DFT results

copper (Cu) (Fm-3m, #225), Sc_Cu center | DFT-PBEsol (remark: this method missed its lab check) | relaxation volume 8.8 Å³ | slope of the formation energy with tensile biaxial strain in the (111) plane -117 meV/% | slope of the formation energy with tensile strain under uniaxial stress along [100] -16 meV/%
(-111) face of β-ZrF4, reaction Zr* + 4 F* + 4 Hhfac(g) → Zr vacancy + Zr(hfac)4(g) + 4 HF(g) at a top Zr atom (originally bonded to 6 F), simulation cell with a 1.80 nm² cross-section parallel to the surface | r²SCAN+rVV10 (remark: this method missed its lab check on which materials etch) | overall reaction energy per atom removed 2.14 eV
rhodium silicide (RhSi) (Pnma, #62), B bound to the Rh vacancy | r²SCAN+rVV10 on rescaled r²SCAN geometries (remark: not checked against measurements) | log10 of the vacancies per host atom needed to trap half of the B (100 °C) -8.4 | log10 of the vacancies per host atom needed to trap half of the B (400 °C) -4.9 | log10 of the vacancies per host atom needed to trap half of the B (800 °C) -3.3
freestanding ZrO2 membrane with (101) faces and 6 cation layers, derived from the tetragonal P42/nmc polymorph, indexed using lattice constants 3.6 × 3.6 × 5.2 Å, uncoated, 1 V_O and 2 Zr-site La per lateral cell of 45 Å², dopants confined to the second cation plane from the top | r²SCAN+rVV10 (remark: not checked against measurements; the doped film is only metastable; the k-mesh can miss a band edge) | ionisation energy (face near the dopants) 5.91 eV | ionisation energy (far face) 7.15 eV | electron affinity (face near the dopants) 2.18 eV | electron affinity (far face) 3.42 eV | theoretical band gap (counting any surface states) 3.73 eV
am-Al2O3 with a surface OH concentration of 7.2 per nm², Br atom (bonded to Hf; one of 3 alike) of intact adsorbed HfBr4, adsorbate coverage of 0.90 per nm² | HSE06 ΔSCF on r²SCAN+rVV10 geometries (remark: its lab check passed, but had no case like this; one small patch, and a learned potential made the glass; the surface is metastable, as it has a lower form; a bond of the surface opens) | core-level Br 3d5/2 binding energy (from the vacuum level of the adsorbate-free surface, calibrated to one measured line) 73.17 eV
wurtzite-structure Al0.67Sc0.33N with 16.7% of its cation sites occupied by Gd, fully relaxed Al24Sc16Gd8N48 supercell, one special quasi-random structure | r²SCAN+rVV10 | mean Born effective charge of Al (perpendicular to c) 2.70 e | mean Born effective charge of Al (along c) 2.72 e | mean Born effective charge of Sc (perpendicular to c) 3.05 e | mean Born effective charge of Sc (along c) 3.33 e | mean Born effective charge of Gd (perpendicular to c) 3.22 e | mean Born effective charge of Gd (along c) 3.41 e
Si0.5Ge0.5(100)-(2×1):H with one H per dimer atom, surface Si atom (bonded to H and 3 Ge; level with the surface's top heavy atom) | HSE06 ΔSCF on r²SCAN+rVV10 geometries (remark: one random arrangement of the alloy) | core-level Si 2p3/2 binding energy (from the vacuum level, calibrated to one measured line) 104.20 eV | core-level Si 2p3/2 binding-energy shift (relative to the substrate's own line) 0.20 eV
Nb-doped Σ7 (21-30)[0001] symmetric tilt grain boundary of hcp Ru, area per solute atom of 0.61 nm² | DFT-PBEsol (remark: only its sign in r2SCAN was checked against measurements; the host has moments that may be an artifact) | Rice-Wang change in the work of separation per solute atom (negative if embrittling) (solute at its most stable site on either fracture surface) 0.24 eV